Crystal, Symmetry, Case, Functional, Remark, Result
YLuCu₂In₄, "Amm2, No. 38", -, r²SCAN, -, formation energy -0.41 eV per atom
C₆H₂₂F₄N₂Sn, "P-1, No. 2", -, LDA, doubtful, m_h* (harmonic average over directions) 7.045 mₑ
Cu2AgAsSeS3, Cm, -, HSE06, -, calculated minimum direct band gap 0.847 eV
Li₂SiWO₆, "R-3, No. 148", "100% unlike-species pairs, R-3 ordering", TASK, -, electron band mass 1.52 mₑ